Simulation summary

At the DFT-r2SCAN level, ordered Ga0.625Al0.375P (P3m1, no. 156) shows a directional harmonic mean hole mass ⟨1/m_h*⟩⁻¹ of 0.336 mₑ.

At the DFT-r2SCAN level, In4Al3P4As3 (R3m, no. 160) (remark: without LO-TO splitting) shows a top zone-centre optical mode of 450 cm^-1.